According to AM05, AgInSTe (space group I212121, no. 24) (remark: doubtful: it includes the strain energy of another functional's geometry) has a formation energy of -0.28 eV per atom.